{"compound": "wolfram", "space_group": "Im-3m", "system": "W-site Mo impurity at the mixed dislocation (b = 1/2⟨111⟩, character angle 71°), Burgers vector 1/2⟨111⟩, line along ⟨111⟩, glide plane (110), one defect per 8.2 Å of line", "method": "DFT (PBEsol)", "remark": "the same calculation in r2SCAN missed its lab check", "segregation energy to the dislocation, sign chosen so that positive means attraction [eV]": 0.12}
{"compound": "Si", "space_group": "Fd-3m", "system": "Te on Si's site at the 90° Shockley partial, Burgers vector 1/6⟨112⟩, line along ⟨110⟩, glide plane (111), core structure: glide set, with the double-period reconstruction, one defect per 15.4 Å of line", "method": "HSE06 on r2SCAN geometries", "remark": "the same calculation in r2SCAN missed its lab check", "defect–dislocation binding energy at EF = EV + 0.09 eV, positive for attraction [eV]": 0.34, "defect–dislocation binding energy at EF = EV + 0.97 eV, positive for attraction [eV]": 1.08}
{"compound": "Mo", "space_group": "Im-3m", "system": "Mg on Mo's site at the 1/2⟨111⟩ 71° mixed dislocation, Burgers vector 1/2⟨111⟩, line along ⟨111⟩, glide plane (110), one defect per 8.1 Å of line", "method": "DFT (PBEsol)", "remark": "the same calculation in r2SCAN missed its lab check in other metals", "segregation energy to the dislocation, sign chosen so that positive means attraction [eV]": 0.50}
{"compound": "carborundum", "space_group": "P63mc", "system": "V_C defect at the basal 90° Shockley partial dislocation with C core, 4H polytype, Burgers vector 1/3⟨1-100⟩, line along ⟨11-20⟩, glide plane (0001), core structure: glide set, with the double-period reconstruction, one defect per 12.3 Å of line", "method": "HSE06 on r2SCAN geometries", "remark": "the same calculation in r2SCAN missed its lab check in Si", "binding energy to the dislocation (positive = attractive) for a mid-gap Fermi level, charge state 0 at the core and +2 in the bulk [eV]": 3.32, "defect–dislocation interaction energy at defect charge q = +2, with attraction counted as positive [eV]": 1.50, "defect–dislocation interaction energy at defect charge q = +1, with attraction counted as positive [eV]": 2.54, "defect–dislocation interaction energy at defect charge q = 0, with attraction counted as positive [eV]": 3.59, "defect–dislocation interaction energy at defect charge q = -2, with attraction counted as positive [eV]": 4.07}